{"formula": "LuNbP2I2", "sg": "Pm", "case": "(100) in-plane biaxial strain of +4.5%, no out-of-plane cell relaxation", "xc": "LDA", "me* [m_0]": 1.04}
{"formula": "SrHfTa2O8", "sg": "Cm", "case": "biaxially strained by -1.5% in the (001) plane", "xc": "PBEsol", "me* [m_0]": 0.88}
{"formula": "Y3CF5", "sg": "P-62m", "case": "at 4 GPa", "xc": "GLLB-SC", "me* [m_0]": 0.55}
{"formula": "tetragonal BaTiO3", "sg": "P4mm", "case": "-1.5% biaxial strain in the (100) plane", "xc": "LDA", "me* [m_0]": 0.54, "expt.": "BaTiO3 (P4mm): electron mass = 6.5 m_e (n-type)"}